DFT results

B3LYP-D4/C-PCM with no outer waters run on [Fe(NO2)(H2O)5]²⁺ complex in water, pentagonal bipyramidal, sextet, ligand bound by 2 O; ligand, in any protonation state: nitrite finished: highest harmonic vibrational frequency = 3803 cm-1
B3LYP-D4/C-PCM with no outer waters run on C6H6NO2⁺(aq), singlet, protonated at carboxyl O and ring N; ligand, in any protonation state: picolinate finished: highest harmonic vibrational frequency = 3686 cm-1
B3LYP-D4/C-PCM with no outer waters run on [MoF4(H2O)2]⁻ in aqueous solution, octahedral coordination, spin quartet finished: highest harmonic vibrational frequency = 3810 cm-1
B3LYP-D4/C-PCM with no outer waters run on [Hf(HPO4)(H2PO4)(OH)(H2O)3](aq), pentagonal bipyramidal, singlet, ligand bound by 3 phosphoryl O, protonated at phosphoryl O ×3; ligand, in any protonation state: phosphate finished: highest harmonic vibrational frequency = 3907 cm-1
B3LYP-D4/C-PCM with no outer waters run on aqueous [ZrF4(H2O)4], dodecahedral, singlet finished: highest harmonic vibrational frequency = 3832 cm-1
B3LYP-D4/C-PCM with no outer waters run on [Cu(C5H7NO4)(H2O)]⁻ in aqueous solution, distorted T-shaped, singlet, ligand bound by 1 amine N and 1 carboxyl O; ligand, in any protonation state: L-glutamate finished: highest harmonic vibrational frequency = 3791 cm-1
B3LYP-D4/C-PCM with no outer waters run on aqueous [Pb(SO4)(H2O)3], distorted seesaw, singlet, ligand bound by 1 sulfuryl O; ligand, in any protonation state: sulfate finished: highest harmonic vibrational frequency = 3801 cm-1
B3LYP-D4/C-PCM with no outer waters run on [Zn(C4H4O6)(H2O)5](aq), octahedral, singlet, ligand bound by 1 carboxyl O, protonated at alcohol O ×2; ligand, in any protonation state: L-tartrate finished: highest harmonic vibrational frequency = 3828 cm-1
B3LYP-D4/C-PCM with no outer waters run on [Ti(C2O4)(OH)(H2O)3]⁺(aq), distorted octahedral, singlet, ligand bound by 2 carboxyl O; ligand, in any protonation state: oxalate finished: highest harmonic vibrational frequency = 3802 cm-1
B3LYP-D4/C-PCM with no outer waters run on [MoO2(H3SiO4)(OH)(H2O)2](aq), distorted octahedral, singlet, ligand bound by 1 O, protonated at O ×3; ligand, in any protonation state: silicate finished: highest harmonic vibrational frequency = 3811 cm-1
B3LYP-D4/C-PCM with no outer waters run on [MoO2(C6H4O2)(OH)(H2O)]⁻ in aqueous solution, distorted octahedral, singlet, ligand bound by 2 phenolic O; ligand, in any protonation state: catecholate finished: highest harmonic vibrational frequency = 3841 cm-1
B3LYP-D4/C-PCM with no outer waters run on aqueous [Ga(C2H3N3)(OH)(H2O)4]²⁺, octahedral, singlet, ligand bound by 1 ring N, protonated at ring N; ligand, in any protonation state: 1,2,4-triazole finished: highest harmonic vibrational frequency = 3817 cm-1
B3LYP-D4/C-PCM with no outer waters run on [CoCl5(OH)]³⁻(aq), oct., spin mult. 1 (remark: a closed shell was kept, though an open one is lower) finished: highest harmonic vibrational frequency = 3768 cm-1
B3LYP-D4/C-PCM with no outer waters run on [Ta(C2O4)(OH)3(H2O)](aq), distorted octahedral, singlet, ligand bound by 2 carboxyl O; ligand, in any protonation state: oxalate finished: highest harmonic vibrational frequency = 3815 cm-1
B3LYP-D4/C-PCM with no outer waters run on [VOF3(H2O)]⁻ in aqueous solution, distorted trigonal bipyramidal, doublet finished: highest harmonic vibrational frequency = 3818 cm-1
B3LYP-D4/C-PCM with no outer waters run on [VO2F2(OH)]2- (solvent: water), trigonal bipyramidal, S = 0 finished: highest harmonic vibrational frequency = 3796 cm-1
B3LYP-D4/C-PCM with no outer waters run on aqueous [Ru(C4H4O6)(H2O)4]⁺, octahedral, doublet, ligand bound by 1 alcohol O and 1 carboxyl O, protonated at alcohol O and carboxyl O; ligand, in any protonation state: L-tartrate finished: highest harmonic vibrational frequency = 3804 cm-1
B3LYP-D4/C-PCM with no outer waters run on [Zn(CH2N5)(OH)(H2O)2](aq), distorted tetrahedral, singlet, ligand bound by 1 ring N; ligand, in any protonation state: 5-aminotetrazolate finished: highest harmonic vibrational frequency = 3815 cm-1
B3LYP-D4/C-PCM with no outer waters run on [Hf(NCS)(OH)3(H2O)2](aq), distorted octahedral, singlet, ligand bound by 1 N; ligand, in any protonation state: thiocyanate finished: highest harmonic vibrational frequency = 3850 cm-1
B3LYP-D4/C-PCM with no outer waters run on [Ge(HPO4)(OH)4]2- (solvent: water), trigonal bipyramidal, singlet, ligand bound by 1 phosphoryl O, protonated at phosphoryl O; ligand, in any protonation state: phosphate finished: highest harmonic vibrational frequency = 3804 cm-1
B3LYP-D4/C-PCM with no outer waters run on [SrCl(H2O)7]⁺(aq), eight-coordinate square antiprism, spin singlet finished: highest harmonic vibrational frequency = 3849 cm-1
B3LYP-D4/C-PCM with no outer waters run on [Fe(C4H5O6)(H2O)4]²⁺ complex in water, octahedral, sextet, ligand bound by 1 alcohol OH and 1 carboxyl O, protonated at alcohol O, carboxyl O and coordinated alcohol O; ligand, in any protonation state: L-tartrate finished: highest harmonic vibrational frequency = 3798 cm-1
B3LYP-D4/C-PCM with no outer waters run on [Zn(C2H7NO)(OH)(H2O)]⁺(aq), distorted tetrahedral, singlet, ligand bound by 1 alcohol OH and 1 amine N, protonated at coordinated alcohol O; ligand, in any protonation state: ethanolamine finished: highest harmonic vibrational frequency = 3811 cm-1
B3LYP-D4/C-PCM with no outer waters run on [Ni(C6H4NO2)(H2O)4]⁺(aq), octahedral, triplet, ligand bound by 1 carboxyl O and 1 ring N; ligand, in any protonation state: picolinate finished: highest harmonic vibrational frequency = 3825 cm-1